Calculated properties

[r²SCAN+rVV10] Rb4S6SiSn (space group No. 8): ΔE_hull = 7 meV atom⁻¹, cohesive energy Ec = 3.72 eV per atom, theoretical density = 3.07 g/cm³, formation energy E_f calculated with spin–orbit coupling (SOC) = -1.212 eV per atom